Computed values

Calculations on PbGe<sub>4</sub>C<sub>5</sub> (space group R3m, #160) with PET-OMat-S (machine-learned potential) yield a formation enthalpy of 0.68 eV per atom.
Calculations on Ti<sub>4</sub>PdPtNi<sub>2</sub>Si<sub>4</sub> (space group Pm, #6) with revTPSS (remark: doubtful: it includes the strain energy of another functional's geometry) yield a mixing energy relative to Ti<sub>2</sub>PtNiSi<sub>2</sub> and Ti<sub>2</sub>PdNiSi<sub>2</sub> in the Pmc21 structure of -0.034 meV atom⁻¹.
Calculations on a (100)-oriented CoCuSi<sub>2</sub> surface (space group Pmn2<sub>1</sub>, #31) (5.1 Å slab) with DFT (PBE) yield an electronic DOS in a window of about ±0.2 eV centered on the Fermi energy of 0.468 states/eV per atom.
Calculations on a (010) slab of Sc<sub>2</sub>Se<sub>3</sub> (scandium sesquiselenide) (space group Pnma, #62) (5.7 Å slab) with SevenNet-l3i5 (machine-learned potential) yield a γ<sub>surf</sub> of 0.55 J/m^2.
Calculations on Al<sub>8</sub>BC<sub>5</sub> (space group R-3m, #166) with DFT (PBEsol) yield a unit cell dimension a of 3.366 angstrom and a lattice parameter c of 50.57 angstrom.
With r2SCAN meta-GGA, we obtain for SnGeSi2O8 (space group C2) a formation enthalpy of -2.29 eV per atom.
Calculations on Pd3B (space group Pnma) with PET-MAD-S 1.6 (machine-learned potential) yield a formation enthalpy of -0.27 eV per atom.
Calculations on the (0001) surface of InAl3 (space group P63/mmc) (12.8 Å film) with DFT (PBE) yield a γ<sub>surf</sub> of 0.50 J/m^2.